F-43m BN(110) on Pm-3m FeCo(110) by r2SCAN+rVV10 (remark: an idealized interface; this method failed its lab check) -> inverse areal capacitance of the interface with ions held fixed -1.4 m²/F, interface contribution to EOT (frozen ions) -0.5 Å
cubic C (110)/IrO2 (100) interface, which rearranged by r2SCAN+rVV10 (remark: an idealized interface; this method failed its lab check) -> inverse areal capacitance of the interface with ions held fixed -0.4 m²/F, interface contribution to EOT (frozen ions) -0.1 Å
PbZrO3 (001) (distorted by relaxation)/WC (10-10) interface by r2SCAN+rVV10 (remark: an idealized interface; this method failed its lab check) -> inverse areal capacitance of the interface with ions held fixed 0.1 m²/F, interface contribution to EOT (frozen ions) 0.0 Å
BaF2 (111)/Ni (111) interface by r2SCAN+rVV10 (remark: an idealized interface; this method failed its lab check) -> inverse areal capacitance of the interface with ions held fixed -1.5 m²/F, interface contribution to EOT (frozen ions) -0.5 Å